At the r2SCAN level, orthorhombic Co3GeSi2 in P2_12_12_1, orthorhombic shows a current spin polarization P (majority minus minority) of 0.0 %. According to r2SCAN, tetragonal ordered Mg0.75Zn0.25Pt in P4/mmm, tetragonal has a current spin polarization P (majority minus minority) of 0.0 %. According to r2SCAN, L10 TiGa in P4/mmm has a current spin polarization P (majority minus minority) of 0.0 %. According to r2SCAN, hexagonal SrNi5 in P6/mmm, hexagonal has a current spin polarization P (majority minus minority) of 16 %. At the r2SCAN level, tetragonal LaPtGe in I4_1md, tetragonal shows a current spin polarization P (majority minus minority) of 0.0 %. According to r2SCAN+rVV10, tetragonal Pa2CoSb4 in P-4m2, tetragonal has a current spin polarization P (majority minus minority) of 0.0 %. At the r2SCAN+rVV10 level, hexagonal Bi2ScU3Te3 in P6_3/mcm, hexagonal shows a current spin polarization P (majority minus minority) of -15 %. According to r2SCAN, Co2AlSi2 in P3m1 has a current spin polarization P (majority minus minority) of 0.0 %. According to r2SCAN, orthorhombic La3Pt4Ge4 in Immm, orthorhombic has a current spin polarization P (majority minus minority) of 0.0 %. According to r2SCAN, Y2Bi in I4/mmm has a current spin polarization P (majority minus minority) of 31 %. At the r2SCAN level, ScMnSb in P-62m shows a current spin polarization P (majority minus minority) of -46 %. At the r2SCAN+rVV10 level, tetragonal Ta3NiSe in P4/nmm, tetragonal shows a current spin polarization P (majority minus minority) of 0.0 %. At the r2SCAN level, hexagonal GdMgTl in P6_3mc, hexagonal shows a current spin polarization P (majority minus minority) of 0.0 %. At the r2SCAN+rVV10 level, trigonal Ni2Ta6C3S6 in P-3m1, trigonal shows a current spin polarization P (majority minus minority) of 0.0 %. At the r2SCAN level, NaNi2O4 in C2/m shows a current spin polarization P (majority minus minority) of 0.0 %. According to r2SCAN, TlPd2Te3 in P-3m1 has a current spin polarization P (majority minus minority) of 0.0 %. At the r2SCAN level, LaIr2Ge2 in I4/mmm shows a current spin polarization P (majority minus minority) of 0.0 %. At the r2SCAN level, rhombohedral Pt2Te3 in R-3m, rhombohedral shows a current spin polarization P (majority minus minority) of 0.0 %. According to r2SCAN, HfNiBe in Pnma has a current spin polarization P (majority minus minority) of 0.0 %.